{"formula": "amorphous InGaZn4O7 capped with amorphous Al2O3", "case": "Zn atom (bonded to 3 O at 1.94 to 2.05 Å and 1 N at 2.21 Å; bonded to the added N; 0.3 Å into the amorphous InGaZn4O7 from the interface) at an O vacancy with 2 N in place of 2 O beside it (charge +5; spin moment 1 μB; 0.9 Å into the amorphous Al2O3 from the interface) in a stack", "xc": "HSE06", "remark": "one small model of the interface; includes a wider rearrangement of the stack; atoms move off their sites", "intrinsic-atomic-orbital (IAO) charge of Zn (ground state) [e]": 1.49}
{"formula": "amorphous SiO2 on amorphous InGaZnO4 (model 2)", "case": "Zn atom (bonded to 4 O at 1.93 to 2.15 Å; 3.7 Å from the defect's centre; 1.1 Å into the amorphous InGaZnO4 from the interface) at an O vacancy with added H (charge +3; 2.4 Å into the amorphous InGaZnO4 from the interface) in a stack", "xc": "HSE06", "remark": "one small model of the interface; includes a wider rearrangement of the stack; an unsure alignment; atoms move off their sites; the passivant doesn't stay bonded at the defect", "intrinsic-atomic-orbital (IAO) charge of Zn (ground state) [e]": 1.53}